NbPd2 (Immm)
functional: HSE12s
density of electronic states g(E) within roughly 0.4 eV on either side of the Fermi level: 0.504 states/eV per atom

HgZn2S3 (P3m1)
functional: LDA
atomic volume: 20.8 Å3/atom

Sr3FeN3 (P63/m)
functional: r²SCAN+rVV10
density of electronic states g(E) within roughly 0.4 eV on either side of the Fermi level: 0.211 states/eV per atom
largest local spin magnetic moment μ_spin: 1.781 μB

tetragonal SnIn₃ (No. 123)
functional: PBEsol
remark: doubtful: the cells may differ in a second way, such as a distortion that only some of them made, so their differences needn't come from the stated change
a: 4.780 angstrom
c-axis lattice parameter: 4.527 angstrom

monoclinic Cd₃Zn₂STe₄ (No. 8)
functional: vdW-DF2
calculated E_g: 0.38 eV

ScSeCl, sheet
functional: r²SCAN+D3(BJ)-ATM
E_vac − E_VBM: 6.37 eV

rhombohedral InAgSe₂ (11-20) (No. 160), t_film = 8.6 Å
functional: PBEsol
CBM depth below vacuum: 4.77 eV

HfTaSe3Te (P3m1), Sb substituting for Te, 1 in 4
functional: vdW-DF2
remark: doubtful: it includes the strain energy of another functional's geometry
substitutional energy: 0.74 eV

Co2AgCu2Al5 (Cm)
functional: PBEsol
E_f: -0.27 eV per atom

tetragonal GaAg₃Au₁₂ (No. 123), neutral Au vacancy (V_Au) (site 5 of 5), 32 atoms per supercell
functional: r2SCAN
mean outward displacement of first-shell atoms from the defect site: -0.095 angstrom
maximum atomic displacement in the host lattice: 0.475 angstrom

CuTe2Se2 (P-1), neutral H interstitial, 30-atom cell
functional: PBEsol
density of electronic states g(E) within roughly 0.4 eV on either side of the Fermi level: 0.362 states/eV per atom

BeCd4Te5 (I-4), As substituting for Te (next to 4 Cd), 1 in 20
functional: PET-OMat-S (machine-learned potential)
substitutional energy: 0.95 eV

monoclinic BiSrO₂Br (010) (No. 11), t_film = 10.6 Å
functional: HSE06
calculated E_g: 4.19 eV

monoclinic AlGa₃N₃As (No. 6), neutral As self-interstitial (Asᵢ), 32 atoms per supercell
functional: r²SCAN+D4
density of electronic states g(E) within roughly 0.4 eV on either side of the Fermi level: 0.104 states/eV per atom

MoW2Pt12 (I4/m)
functional: r2SCAN
density of electronic states g(E) within roughly 0.4 eV on either side of the Fermi level: 0.808 states/eV per atom
energy of mixing ΔE_mix (reference states: MoPt₄ and WPt₄, both in space group I4/m): -0.231 meV atom⁻¹

tetragonal In₂CdAlAg₄La₂ (No. 99)
functional: MACE-MPA-0 (machine-learned potential)
E_f: -0.28 eV per atom

tetragonal Zn₅Au₂Co (100) (No. 139), t_film = 3.9 Å
functional: HSE06
remark: doubtful: it includes the strain energy of another functional's geometry
surface energy γ: 0.93 J/m²

Cr3Al (Pm-3n), In substituting for Al, 25% In
functional: r2SCAN
density of electronic states g(E) within roughly 0.4 eV on either side of the Fermi level: 0.695 states/eV per atom

tetragonal CrFeYSi₂ (No. 119)
functional: PET-OMat-S (machine-learned potential)
atomic volume: 15.7 Å3/atom

AlB2-type TiB2 (P6/mmm), Nb substituting for Ti, 4.17% Nb
functional: r2SCAN
a: 3.029 angstrom
c-axis lattice parameter: 3.225 angstrom
average nearest-neighbor distance at the 12-coordinate dopant site: 2.402 angstrom
ΔV_atom/V_atom: 0.355 %

orthorhombic Co₂Mn (010) (No. 63), t_film = 19.0 Å
functional: PBEsol
average nearest-neighbor distance: 2.387 angstrom
vertical distance between the film's topmost and bottommost nuclei: 17.60 angstrom
minimum atomic pair distance r_min: 2.377 angstrom

SrFeN2 (Cmce)
functional: optPBE-vdW
atomic volume: 14.2 Å3/atom

monoclinic Zn₃Pd₂Sr₂ (110) (No. 12), t_film = 11.4 Å
functional: HSE06
remark: doubtful: it includes the strain energy of another functional's geometry
surface energy γ: 0.92 J/m²

Pt3S3Te2Se (Cm)
functional: r²SCAN+D3(BJ)
E_f: -0.43 eV per atom